Calculated properties

crystal	symmetry	system	method	result
cubic CsAcTi2O6	Pm-3m, cubic	(210) surface plane	r²SCAN+rVV10	surface energy σ 1.04 J m-2
HfTaSi	Pnma	-	r²SCAN	D_calc 12.25 g cm⁻³; energy relative to competing phases -37 meV/atom; E_coh per atom 7.07 eV per atom; total DOS at the Fermi energy 0.47 per eV per atom